DFT results

MEAM (force field) gives the Mn-Co compound MnCo in Pm-3m, no. 221 a bulk modulus of 177 GPa.

GGA-PBE gives Cd<sub>3</sub>GaC (cadmium gallium carbide) in Pm-3m, no. 221 a bulk modulus of 57 GPa.

PET-OMat-S (machine-learned potential) predicts that the Mo-Co-Al compound MoCo<sub>2</sub>Al in Fm-3m, no. 225 has a bulk modulus of 179 GPa.

GGA-PBEsol gives GaAlO<sub>3</sub> (gallium aluminum oxide) in R3m, no. 160 a bulk modulus of 215 GPa.

MACE-MPA-0 (machine-learned potential) gives rock-salt NbC in Fm-3m a bulk modulus of 335 GPa. Experiment gives it a bulk modulus of 296 GPa.

rigid-ion Morse (force field) predicts that Mg<sub>3</sub>Co<sub>5</sub>O<sub>8</sub> (magnesium cobalt oxide) in P3m1, no. 156 (remark: not the ground state) has a bulk modulus of 117 GPa.

GGA-PBEsol predicts that SnSiO4 in I-4 (on the lattice of GeSiO4) has a bulk modulus of 27 GPa.

SevenNet-0 (machine-learned potential) predicts that the Ru-Co-Ni-Al compound RuCoNi<sub>2</sub>Al<sub>4</sub> in R-3m, no. 166 has a bulk modulus of 173 GPa.